LDA predicts that TlMgInI2Br4 in C2 has a heat of formation of -1.22 eV atom⁻¹.